Simulation summary

Crystal & Symmetry & System & Functional & Remark & Result \\
\hline
HfTi7N8 & P2/m & -1.5% biaxial strain in the (100) plane & GGA-PBE & - & DOS within ~0.4 eV of E$_F$ 0.384 states/eV per atom \\
monoclinic CrMoSb$_4$ & P2/m, monoclinic & biaxially strained by -1.5% in the (001) plane & r²SCAN & - & DOS within ~0.4 eV of E$_F$ 0.405 states/eV per atom; highest spin magnetic moment among all atomic sites 3.009 μB \\
orthorhombic Co$_3$NiSi$_8$ & Cmmm, orthorhombic & biaxially strained by -4.5% in the (001) plane & GGA-PBE & - & DOS within ~0.4 eV of E$_F$ 0.257 states/eV per atom \\
hexagonal ordered Ta$_{0.5}$Nb$_{0.5}$C & P-6, hexagonal & uniaxial ε_[0001] = +2.25%, ε$_⊥$ = 0 & AM05 & - & DOS within ~0.4 eV of E$_F$ 0.563 states/eV per atom \\
monoclinic HfSeTe & P2$_1$/m, monoclinic & - & PBE+D3(BJ) & - & DOS within ~0.4 eV of E$_F$ 0.197 states/eV per atom; energy relative to the P3m1 ordering 6.549 meV atom⁻¹ \\
orthorhombic NaO$_5$Ta$_2$ & Cmmm, orthorhombic & - & GGA-PBEsol & - & DOS within ~0.4 eV of E$_F$ 0.164 states/eV per atom; Γ-point frequency of the computational cell's topmost phonon branch 747.8 cm^-1 \\
orthorhombic ordered Hf$_{0.75}$Ti$_{0.25}$Se$_2$ & Cmmm, orthorhombic & - & GGA-PBEsol & doubtful & DOS within ~0.4 eV of E$_F$ 0.499 states/eV per atom \\
monoclinic C$_2$N$_4$Nb$_4$TaV & Cm, monoclinic & - & LDA & - & DOS within ~0.4 eV of E$_F$ 0.484 states/eV per atom \\